Simulation summary

Task: estimate the r2SCAN result for F on O's site next to Ta on Hf's site in HfZrO4 (Pc) (polar orthorhombic phase, Hf and Zr in alternate (001) planes, charge -2, on the O site with 2 Hf at 2.13 to 2.25 Å and 2 Zr at 2.13 to 2.26 Å, atom: Ta with 6 O at 2.02 to 2.60 Å and 1 Zr at 2.93 Å, part of the defect).
Answer: ground-state partial charge on tantalum from Bader analysis 1.65 e

Task: estimate the r2SCAN on r2SCAN+rVV10 geometries result for a surface Ta atom (bonded to 10 Ta, and to C and O of the adsorbate; 0.1 Å above the adsorbate-free surface's top heavy atom) beside intact adsorbed acetic acid on bare Ta(110) (coverage 0.81 per nm²) (remark: at best metastable, as a reacted form is lower).
Answer: initial-state Bader charge of Ta (no core hole) 0.30 e and Bader charge on Ta in the core-hole state, including the charge of the hole -0.41 e

Task: estimate the r2SCAN+rVV10 result for one Ta atom on free-standing pristine monolayer h-BN, at 2% biaxial tension (where it lands).
Answer: electrons lost by Ta according to Bader charge analysis 0.53 e, Hirshfeld spin population of Ta, N↑ − N↓ 2.52 μ_B, net spin moment 3 μ_B, d_min(Ta–B) 2.23 Å and d_min(Ta–N) 2.40 Å